DFT results

Task: estimate the HSE06+D3 result for Br$_{4}$Cl$_{2}$InLu (C2).
Answer: mean bond length between the In site and its 6 nearest neighbours 2.640 Å

Task: estimate the r²SCAN result for InLaRb$_{2}$Te$_{4}$ (P2/m).
Answer: mean bond length between the In site and its 6 nearest neighbours 3.087 Å

Q: What does r²SCAN give for In$_{6}$S$_{2}$Te$_{7}$ (C2/m)?
A: The mean bond length between the In site and its 6 nearest neighbours is 2.973 Å.

Q: What does r2SCAN+rVV10 give for In$_{6}$SeSn$_{3}$Te$_{11}$ (Cm)?
A: The mean bond length between the In site and its 6 nearest neighbours is 3.018 Å.